With HSE06, we obtain for orthorhombic indium monosulfide (Pnnm, No. 58) a calculated band gap of 1.8 eV. Measurements on InS (Pnnm) find a band gap of 2.07 eV (β, orthorhombic, indirect).
Calculations on monoclinic Li(C2H3N)(BF4) (P2_1/c, No. 14) with DD-r2SCANH yield a calculated band gap of 12.2 eV.
With DD-RSH-CAM with spin-orbit coupling, we obtain for monoclinic NaGeTaO5 (C2/c, No. 15) a calculated band gap of 6.8 eV.
With HSE06, we obtain for monoclinic KVO2(TeO4)·H2O (P2_1/c, No. 14) a calculated band gap of 4.2 eV.